Crystal & Symmetry & System & Theory & Remark & Quadrupole coupling eQVzz/h of ⁹¹Zr [MHz] & Net spin on the atom (in its Voronoi cell) [electrons] \\
\hline
monoclinic ZrO2 & P21/c & Ge on Zr's site next to Hf on Zr's site, charge -1, spin 1/2, about C1 symmetry, nucleus: Zr with 7 O at 2.04 to 2.28 Å, 3.65 Å from the atom with the most spin & DD-PBE0 on HSE06 geometries & this charge is never the stable one & -21.5 & 0.011 \\